SnPO3Cl3 [P-1]; r²SCAN; calculated bandgap energy 3.94 eV
GeSeS2 [P2_12_12_1]; HSE06; calculated bandgap energy 2.44 eV